r2SCAN gives LiMgPtSb (F-43m) a net magnetic moment of 0.00 μB per atom.